Calculated properties

DFT-PBEsol predicts that Mg3ZnSe4 (R-3m) has a hole mass (harmonic mean over directions) of 0.552 m_e, a shear modulus (Hill average) of 41.07 GPa, a Young's modulus (Hill average) of 102.8 GPa, an elastic constant C11 of 124.2 GPa and an elastic constant C12 of 43.50 GPa.

DFT-PBEsol predicts that MgHgS2 (R3m) has a bulk modulus of 58 GPa.